Crystal  System  Theory  Remark  Result
B solute atom at the [001] symmetric tilt Σ5 (210) grain boundary in face-centred cubic Ir  replacing Ir at the grain-boundary plane, solute density 1/0.83 nm⁻²  r²SCAN  this method missed its lab check; the solute relaxes over 1 Å off that site  impurity segregation energy, bulk Ir interstitial site as zero (negative = exothermic segregation) -1.00 eV
H at the Ir(111)/TiN(111) coincidence interface with Ti-terminated TiN  1 solute per 1.02 nm², 16:13 surface unit cell match, twist angle 13.9°, TiN strain 0.8% and 0.8%  RPBE  not checked against measurements; an idealized interface, with no sites tried inside the TiN  segregation energy at the most stable site, relative to an interstitial site in bulk Ir (negative = favorable segregation) -0.72 eV
N at the coincidence interface of Ir(111) with N-terminated WC-type TaN(0001)  1 solute per 1.02 nm², 16:13 surface unit cell match, twist angle 13.9°, TaN strain 2.7% and 2.7%  r²SCAN  not checked against measurements; an idealized interface, with no sites tried inside the TaN  segregation energy at the most stable site, relative to an interstitial site in bulk Ir (negative = favorable segregation) -1.46 eV
H at the coherent interface of Ir(111) with Ru(0001)  most stable interstitial site, one solute atom per 0.77 nm², matched at 1:1 surface cells, rotated by 0°, Ru strained by 0.5% and 0.5%  r²SCAN  not checked against measurements; an idealized interface, with no sites tried inside the Ru  impurity segregation energy, bulk Ir interstitial site as zero (negative = exothermic segregation) -0.37 eV